First-principles data

Ru2CuAl (space group P4mm), on the lattice of Ag2CuAl; hybrid DFT (HSE06); computed band gap: 0.00 eV
Zn2TiHf (space group P4mm, no. 99), lattice fixed to that of HfTiAg2; DFT (PBEsol) (remark: doubtful: differences from other cells or methods may come from unequal k-meshes, smearings or other settings); lowest optical phonon at the zone centre (negative if imaginary): 110.5 cm⁻¹
ZnBa2F6 (space group P-3m1, no. 164), -0.75% strain applied along the [0001] axis; hybrid DFT (HSE06); computed smallest direct gap: 8.361 eV
V4TiO8 (space group C2/m); DFT (r2SCAN) (remark: not the ground state); mean distance from the V site to its first shell of neighbours: 1.986 Å
AlRuNb4C2 (space group P-6m2, no. 187); PET-OMat-S (machine-learned potential) (remark: without LO-TO splitting); highest zone-center phonon: 628 cm-1
AlGa2MgCa (space group I-4m2, no. 119); MACE-MPA-0 (machine-learned potential); lowest optical phonon at the zone centre (negative if imaginary): 84.77 cm⁻¹
HfZrBi (space group I4/mmm); PET-OMAD-S (machine-learned potential); formation energy: -0.25 eV/atom
PtRu (space group Pmma, no. 51), lattice fixed to that of FePt; PET-OMat-S (machine-learned potential); highest zone-centre vibration of the computed cell: 238.7 cm⁻¹
Al3Ga2BiAs6 (space group P3m1, no. 156); hybrid DFT (HSE06); electron effective mass: 0.64 m_e
Al2GaB2P5 (space group Cm); DFT (r2SCAN); computed band gap: 0.82 eV
SnZr2HfC4 (space group P3m1, no. 156); hybrid DFT (HSE06); computed smallest direct gap: 1.705 eV
PbCuAsO4 (space group P-1, no. 2), (001) biaxial strain, ε = +1.5%; DFT (r2SCAN); lattice constant a: 4.939 Å; lattice constant b: 5.932 Å; lattice constant c: 7.894 Å; density: 6.236 g/cm³; mean distance to the nearest neighbour: 1.811 Å; shortest distance from As to its first shell of neighbours: 1.685 Å
TaTiSi (space group Cmcm); HSEsol+SOC; density of states within about 0.2 eV of the Fermi level: 0.558 states/eV per atom
ReV3Ta2 (space group R-3m, no. 166); PET-OMat-S (machine-learned potential); volume: 15.5 Å³/atom
RbCsTeSe (space group P3m1, no. 156); DFT (PBEsol); electron effective mass: 0.27 m_e
GaCo4Y (space group F-43m, no. 216); SevenNet-0 (machine-learned potential); longitudinal speed of sound in a polycrystal: 4.660 km/s; transverse speed of sound in a polycrystal: 1.726 km/s; elastic Debye temperature: 243.1 K